Calculated properties

When Au on Si's site in Si2ON2 (Cmc21) is calculated with r2SCAN with HSE06 band edges, the lowest stable charge is -5 e. We ran r2SCAN on Al-terminated θ-CuAl2(100) under a thin melt-quenched SiO2 layer (overlayer of 39 atoms/nm², averaged over 2 samples, substrate cut with its top layer 1.09 Å above the next (Al) layer, surface cell area 115 Å²) (remark: not checked against measurements; a learned potential made the layer; the bare face reconstructs in this cell) and found that its fraction of reflected electrons that keep their in-plane wavevector is 0.39 and its fraction of electrons reflected into another band is 0.48.